Simulation summary

HSE predicts that the Mg–B complex (Mg_Si–B_C) in 4H-carborundum (P63mc) (remark: B_C–Mg_Si(+3) can rearrange into a lower defect; B_C–Mg_Si can rearrange into a lower defect) has a metastable (+3/+2) thermodynamic transition level above the valence band edge of 1.30 eV and a metastable (+3/+2) thermodynamic transition level below the conduction band edge of 1.84 eV.
r²SCAN predicts that a (111)-oriented surface of cubic chromium monogermanide (CrGe) (P213) (outermost layer Cr, subsurface 2 Ge) has a work function φ of 4.13 eV.